Cr3Si-type Ti3Pt | HSE06 | lowest zone-center optical phonon frequency (negative if imaginary): 118.7 1/cm